Computed values

Within PBEsol on r2SCAN geometries, phosphorus on a ruthenium site at a coherent twin boundary (CTB) on (111) in cubic ruthenium [Fm-3m, #225] (remark: not checked against measurements; the reference site may not be converged) is found to have a segregation energy at the site closest to the fault plane (negative = bound) of 0.060 eV and an E_seg at the most stable site near the fault, negative for binding of -0.009 eV. Germanium on a carbon site at a coherent twin boundary (CTB) on (111) in cubic silicon carbide [F-43m, #216] (rotation twin, q = 0) was studied in PBEsol on r2SCAN geometries (remark: not checked against measurements), where its segregation energy at the site closest to the fault plane (negative = bound) equals -0.033 eV.